compound & space group & theory & result \\
\hline
ordered InSb0.5As0.5 & P-4m2 & LAK & maximum zone-centre vibrational frequency of the computational cell 188.8 1/cm; formation energy referenced to the F-43m phases of InAs and InSb 28.14 meV per atom \\
ordered Sc0.25In0.75N & Pm-3m & r2SCAN & maximum zone-centre vibrational frequency of the computational cell 510.2 1/cm; formation energy referenced to the Fm-3m phases of ScN and InN 47.70 meV per atom \\
Ba4 Bi1 P1 & Cmcm & MACE-MPA-0 (machine-learned potential) & maximum zone-centre vibrational frequency of the computational cell 137.8 1/cm \\
Ba1 O6 Sr1 Ti1 V1 & Pmmm & PET-OMat-S (machine-learned potential) & maximum zone-centre vibrational frequency of the computational cell 671.4 1/cm \\